Relaxed structures from a DFT study of randomly placed Ni vacancies in Ni3Al (Pm-3m); 2.9 per 100 lattice sites, or 4% of the Ni sites, begun with parallel moments

They can include metastable forms, forms that only their symmetry keeps from distorting, and reference structures, such as a clean host or a free molecule. Many lattices were held, and may come from another functional. Learned potentials proposed many of the starting structures, and made any amorphous part.

A periodic cell (52 Al and 150 Ni atoms, net moment 0.9 μB), relaxed in PBEsol with the lattice free:
202
Lattice="-0.0002 -10.478 -7.0517 0.002 -6.9844 10.5758 -13.9989 0.0011 -0.002" pbc="T T T"
Ni -12.245 -10.494 -5.282
Ni -8.755 -10.492 -5.282
Ni -5.254 -10.488 -5.283
Ni -1.745 -10.485 -5.283
Ni -13.992 -8.729 -5.288
Ni -10.505 -8.732 -5.286
Ni -7.008 -8.731 -5.286
Ni -3.494 -8.73 -5.288
Ni -12.233 -12.255 -3.516
Ni -8.756 -12.271 -3.519
Ni -5.265 -12.248 -3.523
Ni -1.748 -12.235 -3.523
Al -13.988 -10.487 -3.523
Al -10.498 -10.492 -3.521
Al -7.011 -10.488 -3.525
Al -3.501 -10.483 -3.523
Ni -12.248 -8.716 -3.53
Ni -8.762 -8.724 -3.53
Ni -5.252 -8.728 -3.531
Ni -1.738 -8.724 -3.527
Al -7.009 -6.968 -3.533
Al -3.49 -6.969 -3.532
Al -13.958 -6.943 -3.535
Al -10.541 -6.943 -3.535
Ni -10.492 -12.268 -1.764
Ni -13.989 -12.235 -1.761
Ni -7.01 -12.247 -1.766
Ni -3.503 -12.231 -1.76
Ni -12.24 -10.485 -1.766
Ni -8.754 -10.483 -1.767
Ni -5.26 -10.483 -1.766
Ni -1.745 -10.481 -1.764
Ni -13.991 -8.723 -1.773
Ni -10.501 -8.723 -1.774
Ni -7.008 -8.727 -1.773
Ni -3.498 -8.731 -1.769
Ni -12.25 -6.959 -1.774
Ni -8.767 -6.968 -1.786
Ni -5.251 -6.971 -1.778
Ni -1.733 -6.971 -1.778
Ni -13.963 -5.207 -1.796
Ni -10.535 -5.205 -1.8
Ni -7.009 -5.217 -1.785
Ni -3.492 -5.219 -1.781
Ni -12.248 -3.472 -1.808
Ni -8.774 -3.457 -1.793
Ni -5.251 -3.485 -1.777
Ni -1.727 -3.463 -1.784
Al -10.501 -14.032 -0.028
Al -6.989 -13.979 0.022
Al -3.496 -13.98 0.005
Al 0.002 -13.986 0.001
Ni -12.237 -12.241 -0.004
Ni -8.758 -12.24 -0.005
Ni -5.252 -12.225 0.007
Ni -1.747 -12.227 -0.003
Al -13.99 -10.477 -0.009
Al -10.496 -10.477 -0.01
Al -7.008 -10.478 -0.005
Al -3.501 -10.473 -0.004
Ni -12.242 -8.727 -0.011
Ni -8.755 -8.723 -0.006
Ni -5.257 -8.723 -0.008
Ni -1.744 -8.725 -0.003
Al -13.992 -6.974 -0.01
Al -10.502 -6.971 -0.022
Al -7.009 -6.976 -0.028
Al -3.497 -6.979 -0.017
Ni -12.251 -5.229 -0.018
Ni -8.761 -5.229 -0.029
Ni -5.245 -5.234 -0.014
Ni -1.744 -5.235 -0.02
Al -13.99 -3.493 0.008
Al -10.507 -3.49 -0.006
Al -7.008 -3.495 -0.013
Al -3.496 -3.496 -0.003
Ni -12.245 -1.756 -0.008
Ni -8.754 -1.755 0.004
Ni -5.252 -1.755 0.005
Ni -1.748 -1.756 0.003
Al -13.992 -0.01 0.01
Al -10.504 -0.013 0.014
Al -7.004 -0.008 0.014
Al -3.496 -0.006 0.011
Ni -10.504 -15.746 1.746
Ni -7.022 -5.238 1.744
Ni -13.99 -15.744 1.757
Ni -6.999 -15.733 1.777
Ni -3.493 -15.731 1.767
Ni -12.243 -13.982 1.755
Ni -8.758 -13.976 1.765
Ni -5.245 -13.975 1.775
Ni -1.743 -13.973 1.766
Ni -13.99 -12.22 1.757
Ni -10.499 -12.232 1.75
Ni -7.009 -12.221 1.77
Ni -3.494 -12.218 1.768
Ni -12.239 -10.466 1.755
Ni -8.754 -10.471 1.757
Ni -5.257 -10.466 1.763
Ni -1.745 -10.47 1.759
Ni -13.984 -8.722 1.756
Ni -10.496 -8.703 1.763
Ni -7.013 -8.709 1.761
Ni -3.502 -8.723 1.758
Ni -12.234 -6.974 1.76
Ni -5.262 -6.978 1.755
Ni -1.746 -6.979 1.754
Ni -8.76 -6.946 1.757
Ni -13.994 -5.239 1.757
Ni -10.489 -5.235 1.769
Ni -3.498 -5.241 1.758
Ni -12.237 -3.505 1.779
Ni -8.759 -3.528 1.773
Ni -5.26 -3.503 1.764
Ni -1.747 -3.504 1.766
Ni -13.989 -1.759 1.768
Ni -10.5 -1.776 1.778
Ni -7.01 -1.771 1.773
Ni -3.501 -1.757 1.769
Ni -12.246 -15.731 3.518
Ni -8.757 -15.721 3.523
Ni -5.247 -15.72 3.533
Ni -1.74 -15.718 3.523
Al -13.991 -13.967 3.517
Al -10.503 -13.972 3.52
Al -7.006 -13.967 3.533
Al -3.49 -13.963 3.535
Ni -12.244 -12.215 3.522
Ni -8.759 -12.22 3.536
Ni -5.251 -12.213 3.531
Ni -1.738 -12.212 3.537
Al -13.981 -10.462 3.509
Al -10.498 -10.463 3.508
Al -7.015 -10.462 3.525
Al -3.499 -10.465 3.524
Ni -12.223 -8.698 3.529
Ni -8.758 -8.686 3.522
Ni -5.27 -8.709 3.522
Ni -1.745 -8.722 3.522
Al -13.996 -6.983 3.516
Al -3.502 -6.982 3.519
Al -10.455 -6.901 3.546
Al -7.049 -6.924 3.522
Ni -12.234 -5.247 3.546
Ni -5.269 -5.246 3.525
Ni -1.748 -5.246 3.536
Al -7.043 -3.558 3.535
Al -3.502 -3.505 3.534
Al -0.002 -3.507 3.539
Al -10.458 -3.582 3.568
Ni -12.247 -13.953 5.277
Ni -8.766 -13.961 5.292
Ni -5.249 -13.957 5.288
Ni -1.729 -13.957 5.292
Ni -13.957 -12.19 5.302
Ni -10.534 -12.194 5.302
Ni -7.01 -12.204 5.293
Ni -3.49 -12.191 5.294
Ni -5.263 -10.455 5.288
Ni -12.237 -10.447 5.308
Ni -8.775 -10.44 5.289
Ni -1.716 -10.429 5.298
Ni -13.971 -8.72 5.294
Ni -10.488 -8.692 5.297
Ni -7.037 -8.703 5.278
Ni -3.49 -8.728 5.281
Ni -12.218 -6.978 5.297
Ni -5.254 -6.99 5.294
Ni -1.742 -7.018 5.299
Ni -8.76 -6.943 5.304
Ni -6.996 -5.256 5.323
Ni -3.498 -5.257 5.298
Ni 0.001 -5.269 5.301
Ni -8.743 -3.562 5.313
Ni -12.231 -3.537 5.29
Ni -5.256 -3.508 5.295
Ni -1.749 -3.507 5.298
Ni -8.783 -12.183 7.039
Ni -5.249 -12.193 7.04
Ni -1.713 -12.185 7.041
Al -13.958 -10.417 7.039
Al -10.531 -10.41 7.035
Al -7.044 -10.424 7.038
Al -3.456 -10.429 7.043
Ni -5.251 -8.729 7.049
Al -10.486 -7.019 7.031
Ni -12.248 -5.286 7.039
Al -0.007 -7.067 7.051
Al -7.029 -7.031 7.067
Al -3.461 -7.034 7.055
Ni -8.743 -5.271 7.069
Ni -5.237 -5.265 7.066
Ni -1.741 -5.274 7.058
Ni -13.994 -8.737 8.798
Ni -10.5 -8.724 8.782
Ni -7.014 -8.734 8.817
Ni -3.484 -8.736 8.818
Ni -12.246 -7.025 8.791
Ni -8.759 -7.021 8.814
Ni -5.245 -6.995 8.82
Ni -1.739 -7.019 8.813

A periodic cell (52 Al and 150 Ni atoms, net moment 0.2 μB), relaxed in PBEsol with the lattice free:
202
Lattice="-10.489 -7.0488 -3.4946 -6.9921 3.5265 10.4775 -3.4974 10.5718 -6.9834" pbc="T T T"
Ni -12.247 3.512 -8.736
Ni -10.474 5.266 -8.744
Ni -12.233 -1.766 -6.968
Ni -12.245 1.769 -6.967
Al -10.49 3.515 -6.989
Ni -12.234 5.282 -6.988
Ni -8.743 5.279 -7.005
Al -10.444 7.036 -7.036
Al -7.038 7.058 -7.017
Ni -5.256 8.808 -6.981
Al -3.506 10.563 -6.978
Al -14.024 3.532 -6.945
Ni -8.741 7.052 -5.256
Ni -10.5 -1.767 -5.239
Ni -8.756 -0.001 -5.248
Ni -13.981 1.764 -5.239
Ni -10.508 1.769 -5.24
Ni -12.254 3.529 -5.24
Ni -8.737 3.521 -5.234
Ni -17.459 5.286 -5.22
Ni -14.004 5.293 -5.24
Ni -10.487 5.287 -5.249
Ni -6.999 5.293 -5.244
Ni -12.223 7.04 -5.249
Ni -5.248 7.053 -5.236
Ni -6.998 8.815 -5.231
Ni -3.498 8.806 -5.215
Ni -5.244 10.567 -5.211
Al -10.48 -3.537 -3.489
Ni -12.233 -1.767 -3.512
Ni -8.739 -1.757 -3.494
Al -13.938 -0.001 -3.534
Al -10.526 0.002 -3.534
Al -7 0.009 -3.498
Ni -15.722 1.767 -3.515
Ni -12.242 1.775 -3.508
Ni -8.753 1.756 -3.494
Ni -5.251 1.758 -3.495
Al -14.012 3.53 -3.529
Al -10.493 3.532 -3.489
Al -6.999 3.52 -3.49
Al -3.498 3.513 -3.497
Ni -15.732 5.288 -3.488
Ni -12.241 5.281 -3.492
Ni -8.744 5.289 -3.489
Ni -5.24 5.29 -3.49
Al -13.975 7.049 -3.488
Al -10.485 7.041 -3.489
Al -6.998 7.048 -3.488
Al -3.456 7.04 -3.45
Ni -8.744 8.82 -3.49
Ni -5.234 8.802 -3.469
Al -6.952 10.568 -3.449
Ni -8.716 -3.525 -1.756
Ni -13.979 -1.757 -1.759
Ni -10.486 -1.757 -1.751
Ni -15.721 0.01 -1.756
Ni -12.227 0 -1.767
Ni -13.977 1.764 -1.753
Ni -15.718 3.539 -1.76
Ni -10.49 8.827 -1.753
Ni -10.485 -5.293 -1.74
Ni -12.236 -3.528 -1.749
Ni -6.98 -1.749 -1.738
Ni -8.754 0.002 -1.733
Ni -5.259 0.001 -1.735
Ni -10.492 1.757 -1.739
Ni -7.003 1.759 -1.733
Ni -3.501 1.758 -1.746
Ni -12.24 3.523 -1.725
Ni -8.757 3.525 -1.738
Ni -5.252 3.522 -1.745
Ni -1.744 3.517 -1.746
Ni -13.981 5.275 -1.743
Ni -10.497 5.286 -1.732
Ni -6.995 5.287 -1.742
Ni -3.477 5.275 -1.745
Ni -15.731 7.021 -1.747
Ni -5.222 7.049 -1.743
Ni -12.237 7.056 -1.744
Ni -8.747 7.057 -1.741
Ni -13.991 8.823 -1.745
Ni -6.969 8.814 -1.74
Ni -8.721 10.577 -1.745
Ni -12.24 -5.283 0.018
Al -13.985 -3.516 -0.002
Al -10.487 -3.525 -0.009
Ni -12.228 -1.758 -0.002
Ni -8.73 -1.774 0.012
Ni -5.258 -1.75 -0.011
Al -13.983 -0.005 -0.004
Al -10.446 -0.012 0.038
Al -7.045 0.011 0.049
Al -3.498 0.005 0.009
Ni -12.225 1.742 0.016
Ni -15.724 1.782 -0.003
Ni -8.756 1.776 0.021
Ni -5.257 1.756 0.006
Ni -1.746 1.754 0.003
Al -13.929 3.515 0.047
Al -10.54 3.529 0.046
Al -6.996 3.536 0.004
Al -3.498 3.507 0.003
Al -17.474 3.563 -0.036
Ni -19.235 5.278 -0.016
Ni -15.718 5.272 -0.014
Ni -12.237 5.296 0.019
Ni -8.754 5.287 0.003
Ni -5.233 5.291 0
Al -17.482 6.985 -0.04
Al -6.991 7.046 0.001
Al -13.981 7.052 -0.004
Al -10.487 7.076 0
Ni -15.742 8.796 0.009
Ni -12.252 8.828 0
Ni -8.726 8.831 -0.001
Al -10.499 10.578 -0.004
Al -6.949 10.603 -0.006
Ni -8.728 12.33 0.017
Ni -10.469 -1.771 1.743
Ni -7.011 -1.771 1.739
Ni -15.738 0.004 1.744
Ni -12.218 -0.01 1.746
Ni -17.476 1.783 1.747
Ni -13.966 1.75 1.747
Ni -10.491 1.755 1.747
Ni -15.718 3.527 1.747
Ni -8.766 3.529 1.749
Ni -5.238 3.525 1.748
Ni -17.481 5.273 1.735
Ni -13.967 5.289 1.75
Ni -10.506 5.303 1.746
Ni -6.992 5.291 1.747
Ni -15.741 7.042 1.733
Ni -12.236 7.063 1.749
Ni -8.732 7.06 1.745
Ni -14.013 8.815 1.746
Ni -10.488 8.825 1.745
Ni -6.983 8.841 1.735
Ni -12.267 10.577 1.747
Ni -8.728 10.6 1.738
Ni -10.493 12.329 1.743
Ni -12.244 -3.52 1.754
Ni -13.984 -1.767 1.752
Ni -5.264 0 1.76
Ni -7.014 1.774 1.752
Ni -3.496 1.751 1.76
Ni -19.226 3.526 1.762
Al -13.945 3.519 3.45
Al -10.535 3.529 3.446
Al -13.985 -3.549 3.527
Ni -15.731 -1.774 3.492
Ni -12.233 -1.764 3.495
Ni -8.739 -1.764 3.472
Al -17.471 -0.003 3.491
Al -13.986 -0.01 3.497
Al -10.455 -0.011 3.452
Al -7.035 0.003 3.453
Ni -12.23 1.746 3.472
Ni -15.731 1.772 3.493
Ni -8.756 1.769 3.473
Ni -5.239 1.752 3.494
Al -17.521 3.529 3.531
Al -6.992 3.529 3.493
Ni -15.736 5.277 3.488
Ni -12.237 5.295 3.469
Ni -8.749 5.29 3.489
Ni -5.242 5.289 3.49
Al -13.992 7.049 3.492
Al -10.486 7.074 3.494
Al -6.987 7.064 3.487
Ni -12.251 8.824 3.493
Ni -8.731 8.832 3.49
Al -10.498 10.577 3.495
Ni -15.735 -3.549 5.237
Ni -17.477 -1.765 5.237
Ni -13.981 -1.783 5.249
Ni -8.756 0.003 5.222
Ni -13.983 1.767 5.234
Ni -10.499 1.759 5.226
Ni -6.997 1.751 5.223
Ni -12.239 3.526 5.207
Ni -8.754 3.521 5.228
Ni -5.243 3.517 5.242
Ni -13.988 5.279 5.225
Ni -10.493 5.287 5.223
Ni -6.992 5.286 5.235
Ni -12.243 7.053 5.241
Ni -8.734 7.058 5.232
Ni -10.488 8.82 5.249
Ni -15.717 -0.004 5.251
Ni -12.236 0.001 5.255
Ni -15.718 -1.774 6.986
Al -13.942 0.008 7.022
Al -10.541 0.007 7.022
Ni -12.241 1.777 6.999
Ni -8.76 1.755 6.98
Al -10.495 3.531 6.979
Al -7.003 3.512 6.975
Ni -8.74 5.285 6.98
Ni -10.513 1.771 8.734
Ni -8.738 3.524 8.73

A periodic cell (52 Al and 150 Ni atoms, net moment 3.1 μB), relaxed in PBEsol with the lattice free:
202
Lattice="-3.5325 10.4585 -0.0006 -0.0004 0.0006 -14.036 -14.1359 -3.4882 -0.0003" pbc="T T T"
Al -3.511 0.004 -14.029
Al -7.057 0.105 -14.023
Ni -5.279 1.746 -14.03
Al -7.073 3.379 -14.03
Al -3.525 3.491 -14.03
Ni -8.822 5.189 -14.034
Ni -5.321 5.2 -14.028
Al -10.582 6.967 -14.03
Al -7.076 6.965 -14.029
Al -3.547 6.968 -14.03
Ni -8.838 8.745 -14.027
Ni -5.306 8.711 -14.031
Al -3.542 10.455 -14.033
Ni -14.131 -1.722 -12.284
Ni -10.603 -1.728 -12.317
Ni -7.071 -1.703 -12.294
Ni -12.372 0.019 -12.32
Ni -8.855 0.034 -12.305
Ni -5.299 0.034 -12.286
Ni -1.757 0.005 -12.274
Ni -14.116 1.741 -12.321
Ni -10.626 1.728 -12.307
Ni -3.524 1.751 -12.271
Ni -8.849 3.44 -12.285
Ni -15.881 3.477 -12.291
Ni -12.376 3.459 -12.31
Ni -5.308 3.455 -12.283
Ni -1.746 3.497 -12.282
Ni -14.131 5.214 -12.31
Ni -10.606 5.212 -12.285
Ni -7.079 5.185 -12.287
Ni -3.535 5.23 -12.271
Ni -15.892 6.978 -12.302
Ni -12.373 6.977 -12.307
Ni -8.838 6.967 -12.285
Ni -5.309 6.963 -12.277
Ni -7.069 8.715 -12.277
Ni -3.522 8.711 -12.282
Al -7.08 0.061 -10.591
Al -7.081 3.431 -10.563
Al -14.13 6.974 -10.553
Al -10.612 6.976 -10.553
Ni -12.366 -1.719 -10.538
Ni -8.848 -1.715 -10.55
Al -10.666 0.046 -10.543
Al -3.522 0.006 -10.521
Al -14.072 0.053 -10.527
Ni -15.865 1.743 -10.527
Ni -8.884 1.741 -10.536
Ni -5.293 1.744 -10.535
Ni -1.74 1.76 -10.524
Al -14.082 3.44 -10.531
Al -10.671 3.427 -10.529
Al -3.518 3.492 -10.522
Ni -15.877 5.218 -10.535
Ni -12.371 5.203 -10.54
Ni -8.855 5.198 -10.535
Ni -5.314 5.212 -10.53
Al -17.648 6.97 -10.53
Al -7.083 6.96 -10.529
Al -3.524 6.967 -10.526
Ni -8.842 8.733 -10.539
Ni -5.297 8.713 -10.527
Ni -14.118 -1.734 -8.774
Ni -10.585 -1.732 -8.796
Ni -7.096 -1.725 -8.807
Ni -12.352 0.014 -8.755
Ni -8.851 -0.017 -8.796
Ni -5.323 0.002 -8.783
Ni -1.757 0.002 -8.774
Ni -14.104 1.74 -8.755
Ni -7.087 1.73 -8.793
Ni -3.528 1.746 -8.767
Ni -15.877 3.484 -8.774
Ni -12.366 3.465 -8.757
Ni -8.86 3.477 -8.781
Ni -5.312 3.48 -8.781
Ni -1.745 3.492 -8.773
Ni -14.12 5.231 -8.774
Ni -10.617 5.23 -8.778
Ni -7.084 5.216 -8.786
Ni -3.528 5.229 -8.774
Ni -15.876 6.976 -8.775
Ni -12.372 6.999 -8.793
Ni -8.861 6.973 -8.782
Ni -5.301 6.968 -8.779
Ni -7.078 8.714 -8.779
Ni -3.516 8.715 -8.775
Ni -10.621 1.726 -8.744
Al -14.121 -3.483 -7.017
Ni -12.335 -1.748 -7.009
Al -10.545 -0.063 -6.999
Al -14.124 -0.004 -7
Al -7.125 -0.044 -7.023
Al -3.544 -0.004 -7.027
Ni -15.898 1.742 -7.012
Ni -12.355 1.727 -7.001
Ni -8.833 1.714 -7.013
Ni -5.324 1.73 -7.026
Ni -1.758 1.745 -7.018
Al -14.124 3.49 -6.996
Al -10.603 3.486 -6.999
Al -7.085 3.482 -7.026
Al -3.539 3.484 -7.024
Ni -15.874 5.244 -7.012
Ni -8.857 5.239 -7.022
Ni -5.309 5.227 -7.024
Ni -12.366 5.262 -7.009
Al -14.079 7.024 -7.014
Al -10.658 7.029 -7.023
Al -7.079 6.969 -7.028
Al -3.521 6.978 -7.022
Ni -8.867 8.717 -7.026
Ni -5.299 8.715 -7.025
Ni -14.13 -1.739 -5.257
Ni -5.319 -0.002 -5.267
Ni -1.768 0.001 -5.27
Ni -10.595 1.714 -5.258
Ni -7.074 1.729 -5.251
Ni -3.54 1.742 -5.277
Ni -8.835 3.48 -5.259
Ni -5.313 3.48 -5.266
Ni -1.766 3.489 -5.258
Ni -10.606 5.247 -5.26
Ni -7.079 5.221 -5.261
Ni -3.538 5.23 -5.272
Ni -8.848 6.976 -5.267
Ni -5.306 6.97 -5.27
Ni -7.074 8.715 -5.272
Ni -3.526 8.717 -5.265
Ni -10.587 -1.744 -5.21
Ni -7.082 -1.734 -5.241
Ni -12.352 -0.008 -5.239
Ni -8.832 -0.028 -5.232
Ni -14.129 1.739 -5.236
Ni -15.892 3.489 -5.249
Ni -12.367 3.485 -5.245
Ni -14.124 5.247 -5.237
Ni -15.879 6.979 -5.247
Ni -12.369 7.004 -5.231
Ni -12.391 -1.734 -3.481
Ni -8.812 -1.732 -3.467
Al -14.147 0.043 -3.474
Al -7.052 0.048 -3.458
Al -3.531 0 -3.515
Ni -12.354 1.729 -3.491
Ni -8.845 1.733 -3.499
Ni -5.294 1.741 -3.501
Ni -1.765 1.752 -3.514
Al -14.131 3.445 -3.464
Al -7.07 3.436 -3.475
Al -10.598 3.488 -3.513
Al -3.542 3.488 -3.516
Ni -15.89 5.233 -3.5
Ni -12.373 5.234 -3.495
Ni -8.827 5.215 -3.502
Ni -5.315 5.215 -3.51
Ni -1.777 5.233 -3.494
Al -10.583 6.974 -3.486
Al -7.075 6.967 -3.507
Al -3.547 6.973 -3.512
Ni -8.83 8.729 -3.501
Ni -5.308 8.712 -3.51
Al -3.539 10.453 -3.511
Al -10.595 -0.057 -3.434
Al -14.133 7.027 -3.432
Ni -14.146 -1.726 -1.758
Ni -12.389 0.008 -1.761
Ni -1.768 -0.003 -1.755
Ni -10.598 1.722 -1.763
Ni -3.526 1.742 -1.76
Ni -8.823 3.447 -1.75
Ni -15.907 3.463 -1.758
Ni -12.362 3.468 -1.765
Ni -1.776 3.512 -1.761
Ni -14.135 5.23 -1.753
Ni -10.593 5.225 -1.751
Ni -3.55 5.23 -1.755
Ni -5.312 6.967 -1.75
Ni -3.534 8.71 -1.752
Ni -7.051 -1.707 -1.732
Ni -8.799 0.026 -1.741
Ni -5.298 0.036 -1.738
Ni -5.311 3.449 -1.744
Ni -7.063 5.19 -1.741
Ni -15.916 6.989 -1.748
Ni -12.349 6.99 -1.74
Ni -8.826 6.966 -1.742
Ni -7.078 8.713 -1.748
Al -10.608 -0.06 -0.08
Al -14.15 0.046 -0.056
Al -14.133 3.439 -0.065
Al -14.132 7.028 -0.054
Ni -12.391 -1.734 -0.026
Ni -8.807 -1.716 -0.021
Ni -12.364 1.732 -0.033
Ni -8.85 1.732 -0.007
Ni -1.755 1.758 0.001
Al -10.61 3.484 -0.016
Ni -15.89 5.223 -0.008
Ni -12.376 5.23 -0.011
Ni -1.781 5.233 -0.018
